DFT results

Within DFT (PBEsol), Eu2Cl3F [Pn-3m] (remark: doubtful: the cell and its end members may not have kept one structure) is found to have a mixing energy relative to EuF$_{2}$ and EuCl$_{2}$ in the Fm$\bar{3}$m structure of 121.8 meV atom⁻¹.